monoclinic HfO2 (space group P21/c), N on O's site next to interstitial H, charge 0, at a 3-fold site of O, C1 symmetry, atom: the defect's N, with 1 H, 3 Hf and 2 O as neighbours by r²SCAN -> Einstein wavenumber ν̃_E in the stiffest direction with the remaining atoms held fixed 904 cm-1, single-atom vibrational frequency along the axis of intermediate stiffness with all other atoms frozen 737 cm-1, Einstein-oscillator wavenumber ν̃_E for one atom vibrating along its axis of smallest force constant in an otherwise rigid lattice 544 cm-1
4H-SiC (space group P63mc), N on C's site next to a vacancy of Si, 4H polytype, charge -1, Cs symmetry, atom: the defect's N, with 3 Si as neighbours by HSE06 at r²SCAN's lattice -> Einstein wavenumber ν̃_E in the stiffest direction with the remaining atoms held fixed 773 cm-1
quartz (silicon(IV) oxide) (space group P3221), C–C defect pair (C(O)–C(O)), charge -1, C1 symmetry, atom: the other of the defect's two C, with 1 C and 2 Si as neighbours by r²SCAN -> Einstein wavenumber ν̃_E in the stiffest direction with the remaining atoms held fixed 960 cm-1, single-atom vibrational frequency along the axis of intermediate stiffness with all other atoms frozen 860 cm-1, Einstein-oscillator wavenumber ν̃_E for one atom vibrating along its axis of smallest force constant in an otherwise rigid lattice 412 cm-1
diamond cubic Si (space group Fd-3m), Se on Si's site next to interstitial O, charge +1, Cs symmetry, atom: the defect's O, with 2 Si as neighbours by r²SCAN -> Einstein wavenumber ν̃_E in the stiffest direction with the remaining atoms held fixed 1000 cm-1, single-atom vibrational frequency along the axis of intermediate stiffness with all other atoms frozen 262 cm-1, Einstein-oscillator wavenumber ν̃_E for one atom vibrating along its axis of smallest force constant in an otherwise rigid lattice 157 cm-1
α-aluminum(III) oxide (space group R-3c), N in an interstitial position, charge -1, C1 symmetry, atom: the defect's N, with 1 O and 3 Al as neighbours by r²SCAN -> Einstein wavenumber ν̃_E in the stiffest direction with the remaining atoms held fixed 788 cm-1, single-atom vibrational frequency along the axis of intermediate stiffness with all other atoms frozen 753 cm-1, Einstein-oscillator wavenumber ν̃_E for one atom vibrating along its axis of smallest force constant in an otherwise rigid lattice 565 cm-1
beta-trisilicon tetranitride (space group P63/m), C in an interstitial position, charge -1, Cs symmetry, atom: the defect's C, with 1 N and 3 Si as neighbours by r²SCAN -> Einstein wavenumber ν̃_E in the stiffest direction with the remaining atoms held fixed 902 cm-1, single-atom vibrational frequency along the axis of intermediate stiffness with all other atoms frozen 820 cm-1, Einstein-oscillator wavenumber ν̃_E for one atom vibrating along its axis of smallest force constant in an otherwise rigid lattice 699 cm-1